DFT results

HSE06 (relaxed in HSE06) run on hydrogen interstitial in melt-quenched amorphous InGaZnO4 (270 K/ps), averaged over sites (remark: a learned potential made the glass; not checked against measurements; leaves out levels buried in the valence band, so may be too shallow; some of its traps are shallow in r2SCAN, and may ionise in a larger cell) finished: filled Kohn-Sham defect level relative to the conduction band minimum (charge -1, as a hydroxyl beside two trapped electrons) = -1.10 eV
harmonic transition-state theory on optB88-vdW//rev-vdW-DF2 run on SiH4(ads) → SiH3(ads) + H(ads) on Mo(110) at a N(CH3)2 precoverage of 4.5 nm⁻², slab area 1.12 × 10⁻¹⁴ cm² per cell (remark: the same calculation in rev-vdW-DF2 missed its lab check on clean surfaces' barriers; the layer rearranges into a higher form than its reference, and a lower one may exist) finished: log10(k_rev/s⁻¹) at 300 °C, per site at unit coverages = 1.5, log10 of the reactive sticking coefficient at 300 °C, neglecting site blocking by the layer = 0.0
ωB97M(2)//PBE0-D3(BJ) run on gas-phase reaction TaF5 + H2S → TaF4(SH) + HF (remark: not checked against measurements) finished: ΔH_rxn at 298 K = 64.1 kJ/mol
r²SCAN+rVV10 run on Si0.5Ge0.5(100)-(2×1) slab with every dimer atom bonded to a single F, etch step (*Ge)2(*SiF)GeF + F(g) → (*Ge)2GeF2 + *SiF• (F• breaking the Ge-Si dimer bond, from the Ge side), periodic surface cell, 1.22 nm² in area (remark: this method missed its lab check on barriers; a barrierless path may exist; its electronic state is in doubt; one random arrangement of the alloy; semilocal DFT tends to lower or remove radicals' barriers) finished: activation barrier from the start of the path = 0.29 eV, TS energy relative to separated reactants = -2.83 eV, reverse barrier = 0.44 eV
transition-state theory on r²SCAN+rVV10 run on clean W(110), reaction SiH(NMe2)3 → SiH(NMe2)2* + NMe2* (SiH(NMe2)3 = tris(dimethylamino)silane) at a full inhibitor layer of butanethiol (bound by BuSH → C4H9* + S* + ½ H2; 2.7 per nm²), 10 Pa gas pressure, 1.48 nm² cell (remark: not checked against measurements; an unconfirmed saddle; the inhibitors move aside, over an unknown barrier; the product can fall back, so it assumes a further step that takes 1 s; with estimated vibrations) finished: log10 of the net turnover frequency in s⁻¹ at 150 °C, neglecting competing reactions = -26.9, log10 of the net turnover frequency in s⁻¹ at 250 °C, neglecting competing reactions = -25.0, log10 of the net turnover frequency in s⁻¹ at 350 °C, neglecting competing reactions = -23.7
transition-state theory on rev-vdW-DF2//r²SCAN+rVV10 run on amorphous Si3N4 substrate (NH2 density 4.3/nm², NH density 4.3/nm²) after HF-eliminating chemisorption of the MoOF4 precursor on N-H* to give N-MoOF3*, reaction MoOF3* + H2 → MoHOF2* + HF, 10 Pa gas pressure, 1.16 nm² cell (remark: not checked against measurements; an unconfirmed saddle; its edge-sharing tetrahedra may be unusually reactive; one patch of a glass that a learned potential made; the slab has a lower form; with estimated vibrations) finished: E_a(from adsorbed state, 250 °C) in the Arrhenius rate law = 1.54 eV, log10 of the first-order rate constant for reaction of the adsorbed species, in s⁻¹, at 250 °C = -2.9, log10(k_rev/s⁻¹) at 250 °C = 7.5, log10 of the reaction probability at 250 °C = -16.0
transition-state theory with Eckart tunneling on r²SCAN-D4//ωB97X-D3(BJ) run on homogeneous gas reaction ZrCl4 + SiH3 → ZrCl3 + SiH3Cl (abstraction route) (remark: not checked against measurements) finished: log10 of the high-pressure-limit rate constant (cm³ molecule⁻¹ s⁻¹) at 100 °C = -14.8, log10 of the high-pressure-limit rate constant (cm³ molecule⁻¹ s⁻¹) at 200 °C = -14.2, log10 of the high-pressure-limit rate constant (cm³ molecule⁻¹ s⁻¹) at 300 °C = -13.9, log10 of the high-pressure-limit rate constant (cm³ molecule⁻¹ s⁻¹) at 400 °C = -13.6
r²SCAN + SOC + Boltzmann transport with a constant mean free path run on SrAg5 (P6/mmm, #191), crystal structure from r2SCAN (remark: the same calculation in r2SCAN missed its lab check) finished: initial slope dρ_H/dB of the ordinary Hall resistivity for B ∥ a at 295 K (negative if electron-like) = -1.56 ×10⁻¹⁰ m³/C, ordinary weak-field Hall coefficient at 295 K with the field along the c axis (negative for electron-like carriers) = -3.13 ×10⁻¹⁰ m³/C, direction-averaged ordinary low-field Hall coefficient R_H at 295 K (negative for electrons) = -2.08 ×10⁻¹⁰ m³/C
ωB97X-D3(BJ) run on gaseous PtOCl2⁺, doublet, cation of: dichlorooxoplatinum finished: zero-point vibrational energy (ZPVE) = 0.146 eV
LAK on r²SCAN geometries run on amorphous In-Ga-Zn oxide (In:Ga:Zn = 1:2:1), In atom (neighbours O at 2.14, 2.17, 2.19, 2.19 and 2.20 Å; nearest metal Zn at 3.10 Å; 1.94 Å from the defect) at an O vacancy (charge +1; the missing O was bonded to 1 In, 2 Ga and 1 Zn; nearest metals Ga at 1.8 Å, In at 1.9 Å, Ga at 2.5 Å, Zn at 2.6 Å and Ga at 3.8 Å) (remark: a learned potential made the glass; this form is never the stable one in HSE06) finished: s-like net spin within the atom's PAW radius = 0.032 electrons, α minus β p-electron population in the atom's PAW sphere = 0.033 electrons, d contribution to the atomic spin moment inside the PAW sphere = 0.012 electrons
r²SCAN+rVV10 run on clean C54-TiSi2(001) slab, Zr atom (bonded to 4 Cl, and to 2 Si and 2 Ti of the surface) of intact adsorbed ZrCl4, 0.64 nm⁻² coverage (remark: the thin slab distorts; the surface is metastable, as it has a lower form; partly dissociated, with a bond stretched by over 18%) finished: d_min(Zr–Cl) = 2.51 angstrom, longest Zr–Cl bond length = 2.77 angstrom, adsorbate–surface Zr–Si bond length = 2.58 angstrom, adsorbate–surface Zr–Ti bond length = 3.16 angstrom, Δz above the uppermost heavy atom of the adsorbate-free surface = 2.1 angstrom
harmonic transition-state theory on r²SCAN+rVV10//rev-vdW-DF2 run on the reaction Co(CO)2(NO)* → Co(CO)2* + NO* on Si-terminated CoSi2(111) (remark: the same calculation in rev-vdW-DF2 missed its lab check on barriers; only an estimate, as no saddle converged; a reactant or product has no intact minimum) finished: log10(k_rev/s⁻¹) at 300 °C, per site at unit coverages = 3.7
ωB97M-V//ωB97X-D3(BJ) run on the gas-phase dissociative ionization e⁻ + SiCl2(C2H4) → SiCl(C2H4)⁺ (rearranged) + Cl + 2 e⁻ (remark: not checked against measurements) finished: thermochemical threshold at 0 K = 11.63 eV
RPBE run on near-interface Si dangling bond with three O neighbours in SiO2/Si(001) (model 3), 3.6 Å into the amorphous SiO2 from interface 2, total charge 0, reaction: Si• + H2O → Si-OH + H (remark: one path at one site in one model; the released atom ends up bonded, not free; not checked against measurements) finished: activation energy of the forward reaction = 0.84 eV
LAK on r²SCAN geometries run on Ga-Zn-O in the amorphous phase (Ga:Zn at. ratio 5:1), Zn atom (bonded to 4 O; 3.56 Å from the defect) at an O vacancy (charge 0; the missing O was bonded to 3 Ga; nearest metals Ga at 1.5 Å, Ga at 1.9 Å, Ga at 2.5 Å, Ga at 3.1 Å and Ga at 3.5 Å) (remark: such values missed their lab check; a learned potential made the glass; the sign means little, as η is near 1) finished: ⁶⁷Zn quadrupole coupling C_Q (eQV_zz/h) = -24.2 MHz
DFT-r2SCAN run on diamond-cubic germanium, defect pair of the vacancy and a H interstitial defect, total spin moment of 1 μB in the -2 charge state and 0 μB in the -3 charge state (remark: less sure for a partly filled level; one charge would lose its carrier to a band; depends on the cell's size; such barriers missed their lab check, and real ones can be far lower) finished: electron capture barrier E_b (classical, CCD, initial charge state q = -2) = 0.05 eV, activation barrier for capture of an electron at charge -2, Marcus model = 0.05 eV